PW6B95-D3(BJ)//ωB97X-D3(BJ) gives the gas-phase oxidative addition of HCl to Ru(CO)4 to form RuHCl(CO)4 (remark: the same calculation in ωB97M-V missed its lab check on transition metals' reaction enthalpies) a ΔrH(298 K) of -121.4 kJ mol⁻¹. ωB97M-V//ωB97X-D3(BJ) gives the gas-phase ion-pair formation e⁻ + SiBr(OMe) → Si(OMe)⁺ + Br⁻ + e⁻ (remark: not checked against measurements) a thermochemical reaction threshold ΔE(0 K) of 6.77 eV. rev-vdW-DF2 gives one C dopant at a first-layer W lattice site of the W(110) slab (C moves off-site on relaxation) a h_C above the clean-surface top atomic plane of 0.25 angstrom, an off-site relaxation distance of carbon of 1.33 angstrom, a d_min(C–W) of 2.11 angstrom, a C Bader charge of -1.22 e and a largest atomic displacement in the host lattice of 0.23 angstrom. r2SCAN gives a Ga atom (bonded to 4 O at 1.80 to 1.89 Å) in amorphous InGaZnO4 cooled from the melt at 3 K/ps (quenched, defect-free, sample ID 8) (remark: such values missed their lab check; a learned potential made the glass; the sign means little, as η is near 1) a ⁷¹Ga C_Q of -14.6 MHz and a ηQ of 0.99. r2SCAN+rVV10 on rescaled rev-vdW-DF2 geometries gives substitutional Pt on the Ti site 1.3 Å below the Si-terminated C49-TiSi2(021) surface (axes a < c < b, Pt relaxes off the site) (remark: the same calculation in rev-vdW-DF2 missed its lab check on pure metals; the real surface would probably be partly covered by its own adatoms) a substitution energy of Pt for Ti relative to bulk Pt and bulk Ti of 1.26 eV and an energy of the impurity at this site relative to the same kind of site 4.5 Å deep (negative means more stable here) of -1.32 eV. ωB97M-V/C-PCM//B3LYP-D4 gives H3PO4 attack with Si–N bond breaking at the Si(OH)2-NH site of a Si(OH)2NH(SiH2NH) ring cluster representing silicon nitride in aqueous medium (associative pathway, 3 additional explicit waters, etchant concentration 1 mol/L) (remark: this method missed its lab check; rough, as its top isn't a saddle; ωB97M-V's Si-N barriers are far below those from measured etch rates) a largest free energy barrier at 25 °C measured from the reactants or any preceding minimum of 9.5 kJ mol⁻¹ and a base-10 logarithm of the per-bond Eyring rate in s⁻¹ at 25 °C and an etchant concentration of 1 mol L⁻¹ of 11.1. RPBE gives a 5-atom Mo cluster on bare RuAl(110) (lowest form found, unreacted with the surface) (remark: the same calculation in r2SCAN+rVV10 missed its lab check) a −E_form per atom of the adsorbed cluster, relative to isolated adatoms (positive = stable) of 0.44 eV, a dissociation energy for loss of one atom as an isolated adatom of 0.73 eV, an energy per atom above the bulk-metal reference of 0.97 eV, an average energy per atom needed to remove all atoms of the cluster from the surface to vacuum as free atoms of 4.68 eV and an energy to split into supported clusters of 3 and 2 atoms of 1.23 eV. PBEsol predicts that the tetragonal (P42/nmc) phase of Hf0.5Zr0.5O2 doped with La on 6.25% of cation sites, with 1.56% of the O sites vacant for charge compensation (εxx = εyy = -3% referred to the polar phase's (001) plane, this phase's own lowest-energy orientation, one SQS realization, Hf15Zr15La2O63) (remark: the same calculation in r2SCAN+rVV10 missed its lab check; the tetragonal cell is distorted, and is tetragonal only on average; functionals disagree widely) has an average low-frequency dielectric constant at constant strain of 55.3, a static dielectric constant ε33 along the film normal (fixed strain, 4-fold axis along the normal) of 22.9, a smallest principal component of the clamped static dielectric tensor of 21.9, an intermediate principal clamped static permittivity ε^S of 41.9 and a maximum principal value of the clamped static dielectric tensor (constant strain) of 102.1. RPBE + dilute-defect thermodynamics predicts that Al on Ni's site in Al3Ni (Pnma) (remark: not checked against measurements) has an effective defect formation energy in the stoichiometric compound at low temperature of 1.48 eV. r2SCAN gives ZrTi2H4 (Fd-3m) a lattice parameter along the a axis of 8.126 angstrom. one-shot HSE06 on r2SCAN+rVV10 orbitals and geometries gives a freestanding HfO2 membrane with (101) faces and 6 cation layers, derived from the tetragonal P42/nmc polymorph (indexed on a 3.6 × 3.6 × 5.2 Å cell, bare, doped with 1 Ce for Hf per 45 Å² cell, dopants in the outermost cation layer) (remark: not checked against measurements; the doped film is only metastable; the k-mesh can miss a band edge) a depth of the valence band maximum below the vacuum level of the face near the dopants of 7.47 eV, an IP (far surface) of 7.90 eV, an EEA at the dopant-side face of 2.92 eV, an EEA at the face opposite the dopant side of 3.35 eV and a theoretical VBM–CBM gap (counting any surface states) of 4.5 eV. r2SCAN+rVV10 gives the band of the N-H stretch of weakly hydrogen-bonded NH bonded to two Si (one mode per cell) at the reacting site before the step N-MoF5* + NH3 → N-MoF4(NH2)* + HF (earlier: MoF6 binds at N-H and loses F as HF; one surface proton had also moved) on β-Si3N4(0001) functionalized with NH2 at 6.0/nm² and NH at 6.0/nm² (1.5 nm² per periodic cell) (remark: such values missed their lab check in r2SCAN+rVV10; rough for a hydrogen-bonded group) a ν_anh (Morse estimate) of 3182 cm⁻¹.